Simulation summary

Task: estimate the result of a collision-limit estimate on ωB97M(2)//PBE0-D3(BJ) with Lindemann falloff for the gas-phase reaction IrCl3 → IrCl2 + Cl (remark: not checked against measurements; spin-orbit coupling is treated only roughly).
Answer: log10(k_max / s⁻¹) at 300 °C in 100 Pa N₂, with k_max an upper bound on the rate constant -9.6